According to PBE, LuBiAl2O6 (R3) has a formation energy per atom of -2.64 eV per atom.